DFT results

| Formula | Case | Method | Remark | Result |
|---|---|---|---|---|
| amorphous InGaZnO4 (cooled at 3 K/ps) | O atom (bonded to 2 In and 1 Zn at 1.96 to 2.16 Å), defect-free, quenched sample 6 | HSE06 on r²SCAN geometries | such values missed their lab check; a learned potential made the glass | C_Q (e²qQ/h) of ¹⁷O 5.47 MHz |
| amorphous In-Ga-O with In:Ga = 1:1 | O atom (bonded to 1 In and 2 Ga; 3.46 Å from the defect) at an O vacancy holding two H (charge +2; as one H on metal and a hydroxyl; the missing O was bonded to 3 In and 1 Ga; nearest metals In at 2.0 Å, In at 2.2 Å, Ga at 2.4 Å, In at 2.8 Å and In at 3.8 Å) | HSE06 on r²SCAN geometries | such values missed their lab check; a learned potential made the glass | C_Q (e²qQ/h) of ¹⁷O 4.51 MHz |
| amorphous In-Zn-O with In:Zn = 1:2 | O atom (bonded to 4 In; 3.10 Å from the defect) at an O vacancy holding one H (charge -1; as H on metal; the missing O was bonded to 3 In and 1 Zn; nearest metals In at 2.2 Å, In at 2.2 Å, Zn at 2.3 Å, In at 2.3 Å and In at 3.1 Å) | r2SCAN | such values missed their lab check; a learned potential made the glass; it may ionize in a larger cell; metals trap two of the electrons, and in HSE06 such forms are almost never as stable as charge +1 | C_Q (e²qQ/h) of ¹⁷O 4.63 MHz; EFG tensor asymmetry 0.23 |
| amorphous Ga-Zn oxide (Ga:Zn = 2:1) | O atom (bonded to 2 Ga and 1 Zn; 3.02 Å from the defect) at an O vacancy (charge 0; the missing O was bonded to 2 Ga and 1 Zn; nearest metals Zn at 1.3 Å, Ga at 1.6 Å, Ga at 2.8 Å, Ga at 3.2 Å and Ga at 3.5 Å) | LAK on r²SCAN geometries | such values missed their lab check; a learned potential made the glass; includes a lasting rearrangement of the glass | C_Q (e²qQ/h) of ¹⁷O 3.76 MHz |
| amorphous In-Ga-Zn-O (In:Ga:Zn = 2:1:3) | O atom (bonded to 1 In and 3 Zn at 1.93 to 2.19 Å), quenched structure 7, no defects | r2SCAN | such values missed their lab check; a learned potential made the glass | C_Q (e²qQ/h) of ¹⁷O -1.99 MHz; EFG tensor asymmetry 0.20 |
| amorphous In-Zn-O with In:Zn = 2:1 | O atom (bonded to 1 In and 3 Zn; 3.52 Å from the defect) at an O vacancy with one H 3.7 Å away (charge -1; as H on metal; the missing O was bonded to 1 In and 2 Zn; the metals nearest to the vacant site are Zn at 1.7 Å, In at 1.8 Å, Zn at 1.8 Å, Zn at 3.0 Å and In at 3.4 Å) | r2SCAN | such values missed their lab check; a learned potential made the glass; it may ionize in a larger cell; metals trap two of the electrons, and in HSE06 such forms are almost never as stable as charge +1 | C_Q (e²qQ/h) of ¹⁷O -2.83 MHz; EFG tensor asymmetry 0.56 |
| amorphous In-Ga-Zn-O (In:Ga:Zn = 3:1:1) | O atom (bonded to 2 In and 1 Ga; 2.79 Å from the defect) at an O vacancy (charge 0; the missing O was bonded to 3 In and 1 Zn; nearest metals In at 1.8 Å, In at 2.1 Å, Zn at 2.4 Å, In at 2.4 Å and Ga at 2.9 Å) | HSE06 on r²SCAN geometries | such values missed their lab check; a learned potential made the glass | C_Q (e²qQ/h) of ¹⁷O 6.35 MHz |
| amorphous In-Ga oxide (In:Ga = 3:1) | O atom (bonded to 2 In and 1 Ga; 3.26 Å from the defect) at an O vacancy (charge +2; the missing O was bonded to 2 In and 1 Ga; nearest metals Ga at 2.1 Å, In at 2.5 Å, In at 2.7 Å, In at 3.1 Å and In at 3.2 Å) | HSE06 on r²SCAN geometries | such values missed their lab check; a learned potential made the glass | C_Q (e²qQ/h) of ¹⁷O 5.21 MHz |
| amorphous In-Zn-O with In:Zn = 1:3 | O atom (bonded to 4 Zn; 3.44 Å from the defect) at an O vacancy (charge +2; the missing O was bonded to 4 Zn; nearest metals Zn at 2.2 Å, Zn at 2.4 Å, Zn at 2.5 Å, Zn at 2.8 Å and Zn at 3.5 Å) | LAK on r²SCAN geometries | such values missed their lab check; a learned potential made the glass | C_Q (e²qQ/h) of ¹⁷O -1.25 MHz |
| amorphous In-Ga-Zn-O (In:Ga:Zn = 1:4:1) | O atom (bonded to 1 In, 1 Ga and 1 Zn; 3.75 Å from the defect) at an O vacancy (charge 0; the missing O was bonded to 1 Ga and 2 Zn; nearest metals Zn at 1.5 Å, Ga at 1.7 Å, Zn at 1.9 Å, Ga at 3.2 Å and In at 3.6 Å) | LAK on r²SCAN geometries | such values missed their lab check; a learned potential made the glass; includes a lasting rearrangement of the glass | C_Q (e²qQ/h) of ¹⁷O 4.95 MHz |
| amorphous In-Ga-Zn-O (In:Ga:Zn = 5:1:3) | O atom (bonded to 2 In and 1 Ga at 1.81 to 2.16 Å), quenched structure 5, no defects | r2SCAN | such values missed their lab check; a learned potential made the glass | C_Q (e²qQ/h) of ¹⁷O 5.29 MHz; EFG tensor asymmetry 0.34 |
| amorphous Ga2O3 | O atom (bonded to 3 Ga; 3.12 Å from the defect) at interstitial H (charge -1; as H on metal; nearest metals Ga at 1.5 Å, Ga at 2.4 Å, Ga at 3.1 Å, Ga at 3.2 Å and Ga at 3.3 Å) | r2SCAN | such values missed their lab check; a learned potential made the glass; usually not the lowest form at this charge | C_Q (e²qQ/h) of ¹⁷O 5.30 MHz; EFG tensor asymmetry 0.43 |